Computed values

When cubic Ti₆Ga₂O [Fm3̄m] is calculated with HISS+SOC, the electron band mass is 0.38 m_e.
We ran LDA on orthorhombic NaAuSe [Cmcm] (remark: doubtful: it relaxed to a cell whose proportions differ from the given one's by over 8%) and found that its electron band mass is 0.27 m_e.
We ran GGA-PBEsol on In3Ga4P6As [Cm] and found that its electron band mass is 0.07 m_e.
We ran HSE on tetragonal Cs₂ZrClBr₅ [I4mm] (remark: doubtful) and found that its electron band mass is 1.75 m_e.
When orthorhombic Pb₃ZnSe₂Te₂ [Pmm2] is calculated with MS-B86bl (remark: doubtful), the electron band mass is 0.22 m_e.
We ran optB88-vdW on rhombohedral PbZnTe₂ [R3m] (+2% isotropic strain within the (0001) plane) and found that its electron band mass is 0.22 m_e.
When monoclinic Mg₆Te₅Se [C2/m] (sheared by +1.2% between the [001] and [010] axes) is calculated with HSE (remark: doubtful), the electron band mass is 0.23 m_e.
We ran GAM on orthorhombic Ca₂Ti₂S₃O₃ [Fmm2] (remark: doubtful) and found that its electron band mass is 0.51 m_e.
When rhombohedral CB₄Cl₆O [R3m] (sheared by +1.5% between the [0001] and [112̄0] axes) is calculated with r²SCAN (remark: doubtful: the result may have an error that comes from the set-up or the analysis), the electron band mass is 2.80 m_e.
When monoclinic Cd₂HgZnTe₄ [Cm] is calculated with r²SCAN, the electron band mass is 0.06 m_e.
We ran GGA-PBEsol on Cu2InGaS4 [I-42m] (at 3 GPa) and found that its electron band mass is 0.09 m_e.
When tetragonal Cs₂SnCl₂At₂ [I4/mmm] is calculated with mTASK, the electron band mass is 0.34 m_e.
When GdLa2O4Cl [P4/mmm] is calculated with HSE12s, the electron band mass is 0.60 m_e.
We ran mBJ on tetragonal Cs₄WO₅ [I4] and found that its electron band mass is 3.39 m_e.
When α-Al₄SiC₄ (under an applied pressure of 1.5 GPa) is calculated with r2SCAN-L, the electron band mass is 0.34 m_e.
We ran GGA-PBEsol on Sr2CuO2I [R-3m] (remark: doubtful) and found that its electron band mass is 0.55 m_e.
When monoclinic C₂₈H₂₂O₂S₄ [P2₁/c] (under an applied pressure of 2 GPa) is calculated with HLE17, the electron band mass is 2.52 m_e.
When chalcopyrite CuGaS₂ is calculated with GGA-PBEsol, the electron band mass is 0.12 m_e. Measurements on it find an electron mass of 0.13 m_e (phase-shift-difference).
When monoclinic MgSc₂Se₂Te₂ [C2] is calculated with HSE03, the electron band mass is 1.13 m_e.
We ran r2SCAN+rVV10 on PtZrSnSe6 [P-31c] and found that its electron band mass is 0.77 m_e.
We ran rev-vdW-DF2 on monoclinic C₃BrN [P2₁/m] (under an applied pressure of 4 GPa) and found that its electron band mass is 0.79 m_e.
When CdI2-type NiO₂ (-3% uniaxial deformation along [0001]) is calculated with r2SCAN+D3(BJ), the electron band mass is 0.80 m_e.
We ran GGA-PBEsol on α-AlH₃ and found that its electron band mass is 0.32 m_e.
We ran r²SCAN on orthorhombic MgZn₅S₆ [C222] (uniaxial [001] strain of -3%, laterally clamped) and found that its electron band mass is 0.21 m_e.